Computed values

Y2Mn2AsPO2 [P4mm, tetragonal]
functional: r²SCAN
theoretical density: 5.30 g/cm^3
ΔE vs. competing phases: -31 meV atom⁻¹
cohesive energy per atom: 5.51 eV atom⁻¹

Zr-Cu-Cd compound Zr8CuCd [P4/mmm, tetragonal]
functional: GGA-PBEsol
theoretical density: 7.23 g/cm^3
total DOS at the Fermi energy: 0.90 per eV per atom

Tm-Pt-Al compound Tm3Pt5Al [P-62m, hexagonal]
functional: GGA-PBE
theoretical density: 14.77 g/cm^3
ΔE vs. competing phases: 14 meV atom⁻¹
total DOS at the Fermi energy: 0.53 per eV per atom

LiNi2FeO4 [Cmmm]
functional: r²SCAN+U
theoretical density: 5.56 g/cm^3
ΔE vs. competing phases: 12 meV atom⁻¹

Na2LiBO3 [P-1, triclinic]
functional: r²SCAN
theoretical density: 2.52 g/cm^3
cohesive energy per atom: 4.87 eV atom⁻¹

Eu3Cu2P2N [I4/mmm, tetragonal]
functional: r²SCAN
theoretical density: 7.43 g/cm^3
ΔE vs. competing phases: 117 meV atom⁻¹
cohesive energy per atom: 4.18 eV atom⁻¹
total DOS at the Fermi energy: 0.94 per eV per atom

Li-Ca-Zn compound Li3Ca4Zn5 [Pm, monoclinic]
functional: r²SCAN
theoretical density: 3.13 g/cm^3
cohesive energy per atom: 1.89 eV atom⁻¹
total DOS at the Fermi energy: 0.541 per eV per atom

CsC2N3 [P1, triclinic]
functional: GGA-PBEsol
theoretical density: 3.10 g/cm^3

RbNbF6 (rubidium niobium fluoride) [Cmcm, orthorhombic]
functional: GGA-PBE
theoretical density: 1.97 g/cm^3
ΔE vs. competing phases: 11 meV atom⁻¹
cohesive energy per atom: 5.01 eV atom⁻¹

TaSe2 [Pnma]
functional: GGA-PBE
theoretical density: 9.55 g/cm^3
ΔE vs. competing phases: 422 meV atom⁻¹
cohesive energy per atom: 4.86 eV atom⁻¹
total DOS at the Fermi energy: 0.55 per eV per atom
experiment: TaSe2 (α): density = 8.6 g/cm³

Co3F8 (cobalt fluoride) [C2/m, monoclinic]
functional: r²SCAN+U
theoretical density: 4.06 g/cm^3
ΔE vs. competing phases: 26 meV atom⁻¹

A-site-ordered BaLaMn2O6
functional: r²SCAN
theoretical density: 6.75 g/cm^3
ΔE vs. competing phases: 13 meV atom⁻¹
cohesive energy per atom: 5.75 eV atom⁻¹
total DOS at the Fermi energy: 0.10 per eV per atom

LaW2Si2C [P4/mmm, tetragonal]
functional: r²SCAN
theoretical density: 9.71 g/cm^3
ΔE vs. competing phases: -4 meV atom⁻¹
cohesive energy per atom: 6.56 eV atom⁻¹
total DOS at the Fermi energy: 0.38 per eV per atom

CaTc2C2 (calcium technetium carbide) [Fddd, orthorhombic]
functional: r²SCAN
theoretical density: 6.30 g/cm^3
cohesive energy per atom: 6.05 eV atom⁻¹
total DOS at the Fermi energy: 0.58 per eV per atom

CaCo2N2 [Immm]
functional: r²SCAN
theoretical density: 5.07 g/cm^3
ΔE vs. competing phases: 211 meV atom⁻¹
cohesive energy per atom: 4.44 eV atom⁻¹
total DOS at the Fermi energy: 0.52 per eV per atom

Tl3Ca2La3S8 (thallium calcium lanthanum sulfide) [R-3m, rhombohedral]
functional: r²SCAN
theoretical density: 5.09 g/cm^3
ΔE vs. competing phases: 57 meV atom⁻¹
cohesive energy per atom: 4.73 eV atom⁻¹